{"formula": "InP (F-43m) with Si on 1.56% of the P sites (3.1×10²⁰ cm⁻³)", "case": "periodic array of neutral dopants, at the undoped r2SCAN+rVV10 lattice, no spin-orbit coupling", "xc": "r2SCAN", "remark": "not checked against measurements", "number of mobile holes per impurity atom": 1}
{"formula": "Ta-doped 2H-WS₂ (P63/mmc, 12.5% of W sites substituted, 2.3×10²¹ cm⁻³)", "case": "ordered uncharged dopants in a bulk layered crystal, r2SCAN+rVV10-optimized lattice of the undoped material, spin-orbit effects ignored", "xc": "TASK on r2SCAN+rVV10 geometries", "remark": "not checked against measurements", "number of mobile holes per impurity atom": 1}
{"formula": "2H-MoS₂:Ta (P63/mmc, [Ta] = 7.7×10²⁰ cm⁻³, 4.17% of Mo sites)", "case": "ordered uncharged dopants in a bulk layered crystal, r2SCAN+rVV10-optimized lattice of the undoped material, spin-orbit effects ignored", "xc": "r2SCAN on r2SCAN+rVV10 geometries", "remark": "not checked against measurements", "number of mobile holes per impurity atom": 1}
{"formula": "heavily doped Si (Fd-3m) with Al substituting for 1.56% of the host atoms (7.7×10²⁰ cm⁻³)", "case": "periodic charge-neutral doping, pristine r2SCAN lattice constants, SOC not included", "xc": "LAK on r2SCAN geometries", "remark": "not checked against measurements", "number of mobile holes per impurity atom": 1}
{"formula": "2H-MoSe₂:Nb (P63/mmc, [Nb] = 3.2×10²⁰ cm⁻³, 2% of Mo sites)", "case": "ordered uncharged dopants in a bulk layered crystal, r2SCAN+rVV10-optimized lattice of the undoped material, spin-orbit effects ignored", "xc": "TASK on r2SCAN+rVV10 geometries", "remark": "not checked against measurements", "number of mobile holes per impurity atom": 1}
{"formula": "SiGe (space group F-43m) doped with 7.3×10²⁰ cm⁻³ Ga occupying 3.12% of the Si sublattice", "case": "ordered alloy, periodically repeated neutral dopants, lattice constants fixed at the undoped r2SCAN values, no SOC", "xc": "TASK on r2SCAN geometries", "remark": "not checked against measurements", "number of mobile holes per impurity atom": 1}
{"formula": "2H-MoSe₂:V (P63/mmc, [V] = 3.2×10²⁰ cm⁻³, 2% of Mo sites)", "case": "ordered uncharged dopants in a bulk layered crystal, r2SCAN+rVV10-optimized lattice of the undoped material, spin-orbit effects ignored", "xc": "r2SCAN on r2SCAN+rVV10 geometries", "remark": "not checked against measurements", "number of mobile holes per impurity atom": 1}
{"formula": "GaAs (space group F-43m) doped with 3.4×10²⁰ cm⁻³ Si occupying 1.56% of the As sublattice", "case": "periodic charge-neutral doping, pristine r2SCAN lattice constants, SOC not included", "xc": "r2SCAN", "remark": "not checked against measurements", "number of mobile holes per impurity atom": 1}
{"formula": "GaAs (F-43m) with Be on 1.56% of the Ga sites (3.4×10²⁰ cm⁻³)", "case": "periodic array of neutral dopants, at the undoped r2SCAN lattice, no spin-orbit coupling", "xc": "r2SCAN", "remark": "not checked against measurements", "number of mobile holes per impurity atom": 1}
{"formula": "2H-WSe₂:Ta (P63/mmc, [Ta] = 3.2×10²⁰ cm⁻³, 2% of W sites)", "case": "ordered uncharged dopants in a bulk layered crystal, r2SCAN+rVV10-optimized lattice of the undoped material, spin-orbit effects ignored", "xc": "TASK on r2SCAN+rVV10 geometries", "remark": "not checked against measurements", "number of mobile holes per impurity atom": 1}
{"formula": "InAs (space group F-43m) doped with 2.8×10²⁰ cm⁻³ C occupying 1.56% of the As sublattice", "case": "neutral dopants in a periodic supercell, lattice constants fixed at the undoped r2SCAN+rVV10 values, without SOC", "xc": "LAK on r2SCAN geometries", "remark": "not checked against measurements", "number of mobile holes per impurity atom": 1}
{"formula": "2H-MoSe₂:As (P63/mmc, [As] = 6.7×10²⁰ cm⁻³, 2.08% of Se sites)", "case": "ordered uncharged dopants in a bulk layered crystal, r2SCAN+rVV10-optimized lattice of the undoped material, spin-orbit effects ignored", "xc": "TASK on r2SCAN+rVV10 geometries", "remark": "not checked against measurements", "number of mobile holes per impurity atom": 1}